Crystal & Space group & Case & Method & Remark & Electronic contribution to the thermal conductivity of the paramagnetic phase at 600 K (DMFT) [W m⁻¹ K⁻¹] \\
\hline
CuO$_{4}$Ru & Pnc2 & - & r2SCAN+DMFT at 600 K & with mostly assumed scattering & 8.6 \\
Mg$_{3}$Ni$_{2}$Zn & Fd$\bar{3}$m & - & r2SCAN+DMFT at 600 K with a fixed double counting & with mostly assumed scattering & 52.5 \\
B$_{6}$Co$_{12}$Pr & R$\bar{3}$m & - & r2SCAN+DMFT at 600 K with a fixed double counting & with mostly assumed scattering & 21.2 \\
MnTi$_{3}$ & Immm & - & r2SCAN+DMFT at 600 K with a fixed double counting & with mostly assumed scattering & 26.7 \\
Fe$_{3}$GaSi$_{2}$ & P6/mmm & j: 0.1, double counting: fixed, bands: r2scan, kelvin: 600 & r2SCAN+DMFT at 600 K with J = 0.1 eV and a fixed double counting & with mostly assumed scattering & 36.0 \\
infinite-layer NdNiO$_{2}$ & - & - & r2SCAN+DMFT at 600 K & with mostly assumed scattering & 5.2 \\
V7Rh & Im-3m & - & r2SCAN+DMFT at 600 K with a fixed double counting & with mostly assumed scattering & 60.0 \\
Ru8Rh & I4/mmm & - & r2SCAN+DMFT at 600 K with a fixed double counting & with mostly assumed scattering & 161.5 \\
tetragonal Co2GdGe2 & I4/mmm & - & r2SCAN+DMFT at 600 K with a fixed double counting & with mostly assumed scattering & 29.5 \\